Formula, Case, Functional, Remark, Bond dissociation energy at 0 K [eV]
removal of one oxygen atom from an isolated NbO(NH2) molecule to leave Nb(NH2), -, PBE0-D3(BJ)//ωB97X-D3(BJ), not checked against measurements, 7.04
gas-phase dissociation Se(tBu)Cl → SeCl + tBu, -, CCSD(T)//ωB97X-D3(BJ), not checked against measurements, 2.61
gas-phase dissociation GeCl2(NEtMe) → GeCl2 + NEtMe, -, PBE0-D3(BJ)//ωB97X-D3(BJ), not checked against measurements, 1.23
gas-phase dissociation InMeEt → InEt + CH3, -, r2SCAN-D4//ωB97X-D3(BJ), not checked against measurements, 1.14
the gas-phase dissociation Zn(nPr) → Zn + nPr, -, B2GP-PLYP-D3(BJ)//ωB97X-D3(BJ), not checked against measurements, 0.47
gas-phase dissociation AlCl2(dmp) → AlCl(dmp) + Cl, dmp: 3-dimethylaminopropyl, ωB97M-V//ωB97X-D3(BJ), not checked against measurements, 5.55
gas-phase dissociation AlMe2(SiCl3) → AlMe(SiCl3) + CH3, -, r2SCAN-D4//ωB97X-D3(BJ), not checked against measurements, 3.20
removal of one chlorine atom from an isolated ZnCl(OSiH3) molecule to leave Zn(OSiH3), -, PBE0-D3(BJ)//ωB97X-D3(BJ), not checked against measurements, 4.40
gas-phase dissociation MoO2Cl(NMe2) → MoOCl(NMe2) + O, -, PBE0-D3(BJ)//ωB97X-D3(BJ), not checked against measurements; a ground state's spin is unsure, 6.36
unimolecular gas-phase decomposition of Ir(OH) to Ir + OH, -, PBE0-D3(BJ)//ωB97X-D3(BJ), not checked against measurements, 3.22
gas-phase dissociation HfCl3(OiPr) → HfCl2(OiPr) + Cl, -, ωB97M-V//ωB97X-D3(BJ), not checked against measurements, 5.32
gas-phase RuH2(PF3)2 fragmentation yielding RuH2(PF3) and PF3, -, B2GP-PLYP-D3(BJ)//ωB97X-D3(BJ), not checked against measurements, 1.77
gas-phase dissociation MoO(acac) → Mo(acac) + O, acac: acetylacetonato, PBE0-D3(BJ)//ωB97X-D3(BJ), not checked against measurements; a ground state's spin is unsure, 7.02
gas-phase dissociation SiMe3(vinyl) → SiMe2(vinyl) + CH3, -, CCSD(T)//ωB97X-D3(BJ), not checked against measurements, 3.87
gas-phase dissociation GeF4(SMe2) → GeF3(SMe2) + F, -, PBE0-D3(BJ)//ωB97X-D3(BJ), not checked against measurements, 4.85
removal of one hydrogen atom from an isolated IrH2F molecule to leave IrHF, -, CCSD(T)//ωB97X-D3(BJ), not checked against measurements; a ground state's spin is unsure, 3.20
removal of one chlorine atom from an isolated MoFCl3 molecule to leave MoFCl2, -, B2GP-PLYP-D3(BJ)//ωB97X-D3(BJ), not checked against measurements, 3.43
gas-phase GeCl2(PH3) fragmentation yielding GeCl2 and PH3, -, B2GP-PLYP-D3(BJ)//ωB97X-D3(BJ), not checked against measurements, 0.44
gas-phase dissociation iPr → CH3CH + CH3, parent molecule: isopropyl radical, ωB97M-V//ωB97X-D3(BJ), not checked against measurements; a ground state's spin is unsure, 4.23
removal of one hydrogen atom from an isolated SnH2I2 molecule to leave SnHI2, -, r2SCAN-D4//ωB97X-D3(BJ), not checked against measurements, 2.74
the gas-phase dissociation HfMe(OMe) → HfMe + OCH3, -, B2GP-PLYP-D3(BJ)//ωB97X-D3(BJ), not checked against measurements, 5.29
removal of one iodine atom from an isolated FeI(CO)2 molecule to leave Fe(CO)2, -, B2GP-PLYP-D3(BJ)//ωB97X-D3(BJ), not checked against measurements; spin-contaminated, 2.44
splitting of NiO(g) into atomic nickel and atomic oxygen, -, r2SCAN-D4//ωB97X-D3(BJ), not checked against measurements; the double hybrid and the other functionals disagree; an electronic state is unsure, 4.29
gas-phase dissociation LaMe2(OH) → LaMe(OH) + CH3, -, ωB97M-V//ωB97X-D3(BJ), not checked against measurements, 2.71
gas-phase dissociation InCl2(StBu) → InCl(StBu) + Cl, -, ωB97M-V//ωB97X-D3(BJ), not checked against measurements, 3.85
gas-phase dissociation BH(NMe3) → BH + NMe3, -, ωB97M-V//ωB97X-D3(BJ), not checked against measurements; a ground state's spin is unsure, 1.05
the gas-phase dissociation Me2CO → CH3CO + CH3, parent molecule: acetone, CCSD(T)//ωB97X-D3(BJ), not checked against measurements, 3.56
removal of one fluorine atom from an isolated ZrF2Cl molecule to leave ZrFCl, -, CCSD(T)//ωB97X-D3(BJ), not checked against measurements, 6.95
gas-phase dissociation GeMe2(vinyl) → GeMe(vinyl) + CH3, -, CCSD(T)//ωB97X-D3(BJ), not checked against measurements, 2.00
removal of one fluorine atom from an isolated CF2I2 molecule to leave CFI2, -, B2GP-PLYP-D3(BJ)//ωB97X-D3(BJ), not checked against measurements, 4.61
the gas-phase dissociation Mo(MeCp)(NO) → Mo(NO) + MeCp, -, r2SCAN-D4//ωB97X-D3(BJ), not checked against measurements; a ground state's spin is unsure, 3.36
"gas-phase dissociation Mo(C4H6) → Mo + 1,3-C4H6", ligand: butadiene, ωB97M-V//ωB97X-D3(BJ), not checked against measurements; a ground state's spin is unsure, 1.16